According to WC, the (11-20) face of Al4Co3 (space group R3m, #160) (5.4 Å thin film) has a magnetic moment of 0.5 μB/atom.
According to HSE06, Ba5S6Sn (space group C2/m, #12) has a calculated smallest direct gap of 2.818 eV.